hexagonal LaScZn4 (P6/mmm, #191) / HSE06 / density of electronic states g(E) within roughly 0.2 eV on either side of the Fermi level 0.569 states/eV per atom / Hill shear modulus 44.56 GPa / polycrystalline Young's modulus (Hill) 109.7 GPa / elastic constant C11 150.6 GPa / elastic constant C12 36.59 GPa / elastic constant C13 30.48 GPa
Ba3Ga2WO9 (P-3m1) / PET-OMat-S+D3(BJ) (machine-learned potential) (remark: without LO-TO splitting) / ω_max(Γ) 780 cm⁻¹
3R-niobium disulfide / LDA+SOC / density of electronic states g(E) within roughly 0.2 eV on either side of the Fermi level 0.939 states/eV per atom / mean Fermi velocity ⟨vF⟩ 2.279 10⁵ m/s
rhombohedral Rh4Sb3AsSe4 (R3, #146) / HSE06 / density 8.446 g cm⁻³ / mean nearest-neighbour distance 2.521 Å / a-axis lattice constant 8.622 Å / lattice constant c 10.70 Å / Sb–neighbour distance averaged over the 4 closest atoms 2.582 Å / As–neighbour distance averaged over the 4 closest atoms 2.500 Å